Calculated properties

At the MACE-MPA-0 (machine-learned potential) level, Sc2ZrZn3 (P4/mmm) (remark: without LO-TO splitting) shows a highest zone-center phonon of 191 cm⁻¹.